Compound	Space group	Functional	Result
Hf2MnPt9	P4/mmm	r2SCAN meta-GGA	density 19.07 g/cm³; average nearest-neighbor distance ⟨d_NN⟩ 2.796 Å; cell parameter a 3.983 Å; c lattice constant 11.90 Å; mean bond length between the Hf site and its 12 nearest neighbours 2.820 Å
FeNi3S4	P-43m	DFT (PBEsol)	density 4.676 g/cm³; average nearest-neighbor distance ⟨d_NN⟩ 2.162 Å; cell parameter a 5.039 Å; mean bond length between the Fe site and its 4 nearest neighbours 2.156 Å